First-principles data

Task: estimate the PBEsol ΔSCF on r2SCAN+rVV10 geometries result for a Cl atom (bonded to Hf of the surface) of reacted WCl6 (split into Cl5W (on Hf and O) and Cl (on Hf)) on amorphous HfO2 with 6.7 OH per nm² (coverage 0.84 per nm²) (remark: not checked against measurements; one small patch, and a learned potential made the glass; other products may be lower).
Answer: Cl 2p3/2 core-level shift (CLS) from the line of Cl bound to W in gas-phase WCl$_{6}$ -3.06 eV

Q: What does PBEsol ΔSCF on r2SCAN+rVV10 geometries give for a Cl atom (in Cl5Si2; bonded to Si; one of 5 alike) of the adsorbed product of the step O-H* + Si2Cl6 → O-Si(SiCl3)Cl2* + HCl (SiCl3 = trichlorosilyl) on AlN(10$\bar{1}$0) with coadsorbed OH and H, one on each first-layer Al and N atom, respectively (θ = 1.08 nm⁻²) (remark: not checked against measurements; the surface is metastable, as it has a lower form; the product may have lower forms)?
A: The Cl 2p3/2 core-level shift (CLS) from the line of Cl bound to Si in gas-phase Si$_{2}$Cl$_{6}$ is -1.68 eV.